Simulation summary

Formula & Space group & Case & Method & Remark & Formation energy E$_{f}$ [eV] \\
\hline
Sn$_{2}$SSe$_{3}$ & P-1, triclinic & neutral V$_{\mathrm{Se}}$ (site 3 of 3), relative to the pure elements, supercell of 24 atoms & PET-OMAD-S+D3(BJ) (machine-learned potential) & - & 1.46 \\
6H-SiC & P6$_{3}$mc, hexagonal & neutral C$_{\mathrm{Si}}$ (site 1 of 3), supercell of 48 atoms, under carbon-rich conditions & GGA-PBE & doubtful: it includes the strain energy of another functional's geometry & 3.02 \\
HfZrSe3Te & P3m1 & neutral Hf-on-Zr antisite, 24-atom cell, from the pure elements & PET-OMAD-S (machine-learned potential) & doubtful: it includes the strain energy of another functional's geometry & 0.10 \\
RbAuSe & Cmcm & neutral Rb vacancy, under +1.6% of biaxial strain in the (100) plane, 24-atom cell, from the pure elements & GGA-PBEsol & - & 2.74 \\